{"formula": "N diffusion along the coincidence interface of Cu(111) with O-terminated α-quartz SiO2(0001)", "case": "matched at 4:1 surface cells, rotated by 0°, SiO2 strained by 2.8% and 2.8%", "xc": "RPBE", "remark": "the same calculation in r2SCAN missed its lab check; an idealized interface; some host atoms leave their sites in the lowest form", "energy difference between interstitial N and the most stable state of N there [eV]": 0.01}